Q: What does HSEsol give for the cesium copper aluminum selenide CsCuAl2Se4 in Ima2?
A: The computed bandgap is 3.35 eV.